DFT results

Task: estimate the AM05 result for CuAu-ordered Ga0.5Al0.5N (space group No. 115) (+3.38% shear strain between [100] and [001]).
Answer: computed E_g 2.8 eV

Task: estimate the DFT-PBEsol result for PtPdAgSi (space group P4mm).
Answer: computed E_g 0.0 eV

Q: What does TM give for SrCaNI (space group P-3m1)?
A: The computed E_g is 2.0 eV.

Q: What does DFT (LDA) give for Ga2CdTe2Se2 (space group No. 5)?
A: The computed E_g is 0.9 eV.